compound  space group  system  method  remark  result
TaI5 + CH3CH(CH3)OH → Ta(CH3CH(CH3)O)I4 + HI (protonolysis, gas phase)  -  -  PW6B95-D3(BJ)//ωB97X-D3(BJ)  the same calculation in ωB97M-V missed its lab check on transition metals' reaction enthalpies  Δ_rH(298 K) -52.7 kJ/mol
gas-phase oxidative addition Pt(acac)2 + CH4 → PtH(acac)2(CH3)  -  acac: acetylacetonate  ωB97X-D3(BJ)  -  ΔS_TS (298 K, 1 bar, singlet, step 1 of 2, vs. separated reactants) -88.2 J/(mol K); ΔZPE‡ relative to separated reactants (singlet path, step 1 of 2) -0.9 kJ/mol
the aqueous cleavage of the B-O bond of BF2-OSi(OH)3 (a cluster model of borosilicate glass) by HF with HCl  -  3 further explicit waters, etchant at 1 mol/L, its parts already together, associative path  PBE0-D3(BJ)/SMD//B3LYP-D4  this method missed its lab check; in ωB97M-V/SMD it lies below a neighboring minimum, so is no barrier from that side  G_rel of the 2nd TS (H transfer, 25 °C, reference: reactants at infinite separation) -29.7 kJ/mol
reaction Ru(C2H5)Cp(CO)2* + O* → Ru(C2H4)Cp(CO)2* + OH* on Ru(0001) precovered with 7.5 O per nm²  -  surface cell area 1.59 nm²  harmonic transition-state theory on RPBE//rev-vdW-DF2  an adsorbed state may be short-lived; may be too fast, as any rise to the separated fragments isn't counted  log10(k_f/s⁻¹) at 200 °C, per site at unit coverages -8.9; log10(k_f/s⁻¹) at 300 °C, per site at unit coverages -5.0; log10(k_f/s⁻¹) at 400 °C, per site at unit coverages -2.3
elementary step Al(CH3)2Cl* → Al(CH3)Cl* + CH3* over the Al/Sc termination of Al3Sc(111) after deposition of 16.4 Al atoms per nm²  -  surface cell area 1.16 nm²  harmonic transition-state theory on rev-vdW-DF2  this method missed its lab check on clean surfaces' barriers; the surface itself rearranges; an adsorbed state may be short-lived; the saddle has no imaginary mode on a rigid slab; may be too fast, as any rise to the separated fragments isn't counted  log10(k_f/s⁻¹) at 200 °C 9.8; log10(k_f/s⁻¹) at 300 °C 10.2; log10(k_f/s⁻¹) at 400 °C 10.4
hydroxylated α-Al2O3(0001), with 15.3 bridging OH per nm²  -  band of the C-C stretch of CH bonded to two C and Ru (mixed with the bend of CH bonded to two C and Ru; scissor of CH2 bonded to two C; one mode per cell) at the reacting site after the step Ru(chd)(CO)3 → Ru(chd)(CO)2* + CO (chd = 1,3-cyclohexadiene), 1.4 nm² cell  rev-vdW-DF2  not checked against measurements; the product may have lower forms  surface-normal component of the infrared intensity per cell 0.0 km/mol
dissociation of adsorbed N2O into adsorbed NO and N on O-precovered Ir(111) (9.7 O atoms per nm²)  -  surface cell area 1.03 nm²  optB88-vdW//rev-vdW-DF2  the same calculation in rev-vdW-DF2 missed its lab check on clean surfaces' barriers; the layer rearranges into a higher form than its reference, and a lower one may exist; the search may have missed a lower arrangement of the layer  E_TS − E_IS, with the adsorbed reactant as initial state 1.49 eV; E_TS − E(separately adsorbed products) 0.70 eV; transition-state energy relative to the gas-phase reactant 1.19 eV
the reaction SiH3Cl* → SiH3* + Cl* on Si-terminated tetragonal WSi2(112) precovered with 8.0 Cl per nm²  -  1.24 nm² cell  rev-vdW-DF2  this method missed its lab check on clean surfaces' barriers; the surface itself rearranges; the layer has a lower arrangement that the search missed; may include a further rebuilding of the surface  E_TS − E_IS, with the adsorbed reactant as initial state 2.08 eV
a 6-atom Fe cluster on Cu(100)  -  lowest form found, unreacted with the surface  r2SCAN+rVV10  this method missed its lab check; rests on an intact structure that is metastable against reacting with the surface  binding energy per atom relative to isolated adatoms (positive = bound) 0.68 eV; energy cost of splitting off one atom as an isolated adatom 0.82 eV; formation energy per metal atom (reference: bulk metal) 1.03 eV; average binding energy per atom of the supported cluster, free-atom reference (positive = bound) 3.86 eV; energy to split into supported clusters of 4 and 2 atoms 0.94 eV; energy to split into supported clusters of 3 and 3 atoms 1.13 eV
NbB2  P6/mmm  Zn migration by the vacancy mechanism, on Nb's site, paired with a vacancy of Nb  optB86b-vdW on r2SCAN geometries  not checked against measurements; an upper bound; activation energies built on it missed their lab check  E_m in the (001) plane 5.20 eV; highest saddle-point energy for solute jumps, relative to the most stable solute–vacancy pair 0.12 eV
gas-phase dissociative ionization e⁻ + LaH(NMe2)2 → La(NMe2)2⁺ + H + 2 e⁻  -  -  ωB97M-V//ωB97X-D3(BJ)  not checked against measurements  thermodynamic threshold (T = 0 K) 7.55 eV
model 2 of the amorphous SiO2/amorphous InGaZnO4 heterostructure  -  O vacancy with added F (charge +1; 1.9 Å into the amorphous InGaZnO4 from the interface; nearest its centre are F at 0.0 Å, Zn at 2.2 Å and In at 2.3 Å) in a stack  PBEsol on HSE06 geometries  atoms' shifts narrowly missed their lab check; one small model of the interface  initial-state ΔBE(O 1s) due to the defect (single atom, higher ΔBE of 2 site types 2.7 Å from defect center) 0.32 eV; mean initial-state O 1s core-level shift (CLS) in binding energy due to the defect for 2 atoms at 2.8 Å from its centre 0.33 eV; mean initial-state O 1s core-level shift (CLS) in binding energy due to the defect for 2 atoms at 2.9 Å from its centre 0.21 eV; initial-state O 1s XPS shift produced by the defect at a single atomic site 3.0 Å from its center 0.28 eV; initial-state O 1s core-electron binding energy shift (ΔCEBE) induced by the defect on one atom lying 3.1 Å from its centre, the lower in value of 2 classes at that radius 0.10 eV; initial-state ΔBE(O 1s) due to the defect (single atom, higher ΔBE of 2 site types 3.1 Å from defect center) 0.44 eV
cubic GaAl3P4  P-43m  vanadium on the Al site, alloy with ordered site occupancies  r2SCAN with HSE06 band edges  such peaks were too low in GaN; this method missed its lab check on levels  free-to-bound emission peak (radiative electron capture, initial q = +1) 1.77 eV
the reaction SiI3N(C(CH3)(NCH3))(CH3)* → SiI2N(C(CH3)(NCH3))(CH3)* + I* on Ni/Si-terminated NiSi(010) (axes b < a < c)  -  -  RPBE//rev-vdW-DF2  may include a sideways shift of the top layer, which this method favours  transition-state energy relative to the gas-phase reactant 0.44 eV
w-aluminum nitride  -  Os on the Al site (Os_Al), charge -1, spin 1, about C3v symmetry, nucleus: Al with 4 N at 1.88 to 1.90 Å, 5.42 Å from the atom with the most spin, mean of 3 alike  DD-PBE0 on HSE06 geometries  the isotropic part lacks core polarization  ²⁷Al isotropic hyperfine coupling constant 1.90 MHz; axial part b of the aluminum-27 hyperfine interaction (A∥ = A_iso + 2b) 0.19 MHz
interstitial C near the Si(001)/Si4O5N2 interface  -  0.7 Å into the Si from interface 2, bonded to 1 H + 3 Si at charge +2, bonded to 3 Si at charge -2  r²SCAN  one site in one model; includes a wider rearrangement of the stack; its rebonding leaves an atom further out short of a bond; not converged with the cell's size; the same calculation in HSE06 missed its lab check  disproportionation energy U_eff for 2 D^q → D^(q+1) + D^(q−1), q = -1 0.17 eV
α-cristobalite SiO2(101) with 4.9 single silanols per nm²  -  band of the antisymmetric deformation of CH3 bonded to C (mixed with the scissor of CH2 bonded to C and N; 2 modes per cell) at the reacting site before the step O-Hf(NEtMe)(OH)2* + H2O → O-Hf(OH)3* + HNEtMe (earlier: Hf(NEtMe)4 binds at O-H and loses NEtMe as HNEtMe, then H2O replaces the grafted group's NEtMe with OH, releasing HNEtMe (twice)), 1.6 nm² cell  GGA-PBEsol  not checked against measurements  surface-normal component of the infrared intensity per cell 2.7 km/mol
reaction Rh(EtCp)(cod)* → Rh(EtCp)* + cod* on Rh(111) precovered with 1.3 (EtCp) per nm²  -  1.57 nm² cell, cod: 1,5-cyclooctadiene  rev-vdW-DF2  this method missed its lab check on clean surfaces' barriers; DFT didn't follow the whole path  E_TS − E_IS, with the adsorbed reactant as initial state 1.52 eV
HfZrO4  Pc  Si on Hf's site next to a vacancy of O, polar orthorhombic phase, Hf and Zr in alternate (001) planes, charge -1, spin 1/2, on the O site with 2 Hf and 1 Zr at a mean 2.11 Å, about C1 symmetry, nucleus: O with 2 Zr at 2.07 to 2.12 Å and 1 Hf at 2.13 Å, 2.77 Å from the atom with the most spin  DD-PBE0 on HSE06 geometries  the sign means little, as η is near 1  ¹⁷O NQCC -1.30 MHz
hydroxylated monoclinic HfO2(-111) with 2.3 terminal and 2.3 bridging OH/nm²  -  reaction O-H* + O-Hf(NMe2)3* → (O)2Hf(NMe2)2* + HNMe2 (later ligand exchange; following O-H* + Hf(NMe2)4 → O-Hf(NMe2)3* + HNMe2; the grafted Hf is bonded to two O of the surface), 1.31 nm² surface cell  HSE06-D3(BJ)//r2SCAN+rVV10  r2SCAN+rVV10 missed its lab check on barriers; the path ends above the lowest product, and the step's own rise may be far lower  maximum uphill energy along the full pathway through desorption, from any state to any later one 1.84 eV
amorphous In-Ga mixed oxide with a molar In-to-Ga ratio of 3:1  -  In atom (bonded to 6 O at 2.11 to 2.31 Å), quenched, defect-free, sample ID 8  r²SCAN  such values missed their lab check, which had only other elements; a learned potential made the glass  ¹¹⁵In C_Q 127 MHz; η (EFG) 0.35
wurtzite gallium(III) nitride  P6_3mc  Cd on the Ga site adjacent to a N vacancy (Cd_Ga–V_N), +1 charge state, S = 1/2, symmetry close to Cs  HSE  this charge is never the stable one  total cadmium spin population 0.17 electrons; total gallium spin population 0.46 electrons; total nitrogen spin population 0.37 electrons
bimolecular gas-phase insertion step GeH2 + AlH(CH3)2 → AlH(GeH2CH3)(CH3)  -  -  r2SCAN-D4//ωB97X-D3(BJ)  -  Δ_rH(298 K) -178.3 kJ/mol
zircon-type hafnium orthosilicate  -  Al on the Si site adjacent to F on the O site (Al_Si–F_O), charge 0, Cs symmetry, local vibrational mode: the only one, in a phonon gap  RPBE at r2SCAN's lattice  its lab check passed, but had no case like this; may lie within the host's longitudinal optical band  ω_harm 575 cm-1
amorphous In-Zn mixed oxide with a molar In-to-Zn ratio of 1:1  -  O atom (bonded to 3 In; 3.11 Å from the defect) at an O vacancy (charge +2; the missing O was bonded to 1 In and 2 Zn; nearest metals Zn at 2.1 Å, Zn at 2.1 Å, In at 2.5 Å, In at 3.4 Å and Zn at 3.5 Å)  HSE06 on r2SCAN geometries  such values missed their lab check; a learned potential made the glass  ¹⁷O quadrupole coupling C_Q (eQV_zz/h) 5.70 MHz
beta-silicon nitride  -  B on the Si site adjacent to Ti on the Si site (B_Si–Ti_Si), charge 0, spin 1/2, about Cs symmetry, nucleus: Si with 4 N at 1.73 to 1.74 Å, 3.36 Å from the atom with the most spin, mean of 2 alike  DD-PBE0 on HSE06 geometries  -  Voronoi atomic spin population ρ 0.000 electrons
hydroxylated m-ZrO2(001) with 7.5 bridging OH/nm²  -  band of the bend of OH bonded to two Zr (the highest in wavenumber of 4 such; 3 modes per cell) at the reacting site before the step O-H* + SiMe3(NMe2) → O-SiMe3* + HNMe2, cell area 1.1 nm²  rev-vdW-DF2  such values missed their lab check in r2SCAN+rVV10  intensity-weighted band center in the harmonic approximation 1013 cm-1
gaseous SeHI  -  name: hydridoiodoselenium  binary-encounter-Bethe (BEB) theory on G0W0 levels//ωB97X-D3(BJ)  this method missed its lab check  total electron-impact ionization cross section at the peak 10.6 Å²
(0001) face of wurtzite-structure ZnO after hydroxylation, carrying 5.6 OH bridges per nm²  -  P atom (bonded to 3 H, and to Zn of the surface) of intact adsorbed PH3, 0.92 nm⁻² coverage  HSE06 ΔSCF on r2SCAN+rVV10 geometries  not checked against measurements; the slab has an unscreened polarization field; a bond of the surface opens  P 2p3/2 CLS relative to P coordinated to 3 H in an isolated PH3 molecule -1.70 eV
hydroxylated (001) surface of anatase TiO2 with 4.7 terminal OH groups per nm²  -  Cl atom (in Cl2HOTi; bonded to Ti; one of 2 alike) of the adsorbed product of the step O-TiCl3* + H2O → O-TiCl2(OH)* + HCl (earlier: TiCl4 binds at O-H and loses Cl as HCl), 0.78 nm⁻² coverage  r2SCAN ΔSCF on r2SCAN+rVV10 geometries  not checked against measurements; the real surface's full reconstruction is left out; the product may have lower forms  ΔBE(Cl 2p3/2) vs. Cl bonded to Ti in TiCl4(g) -1.72 eV; ΔBE_initial(Cl 2p3/2) vs. Cl bonded to Ti in TiCl4(g) -0.63 eV
tetragonal InAlP2  P-4m2  Mn interstitial (Mn_i)  HSE  -  shortest Mn–P separation, defect charge +2 2.42 Å; shortest Mn–P separation, defect charge +1 2.42 Å; shortest Mn–P separation, defect charge 0 2.31 Å
amorphous In-Ga oxide (In:Ga = 2:1)  -  O atom (bonded to 3 In; 2.93 Å from the defect) at an O vacancy (charge 0; the missing O was bonded to 2 In and 1 Ga; nearest metals Ga at 1.6 Å, In at 2.0 Å, In at 2.6 Å, In at 3.1 Å and In at 3.4 Å)  HSE06 on r2SCAN geometries  such values missed their lab check; a learned potential made the glass  ¹⁷O quadrupole coupling C_Q (eQV_zz/h) 4.03 MHz